ordered In0.25Ga0.75N [P3m1]
functional: r²SCAN
distance to the next valence band: 0.00 eV

ScCo2SiC [Cmcm]
functional: r²SCAN
mean interband ε2 from 800 to 2500 nm: 27